At the r2SCANh level, Ca1 In16 O40 Sr15 (P1) shows a magnetic moment per atom of 0.00 Bohr magnetons per atom. At the HSEsol level, Tl24PbMg3Cl32 (Pm-3m) shows a magnetic moment per atom of 0.00 Bohr magnetons per atom.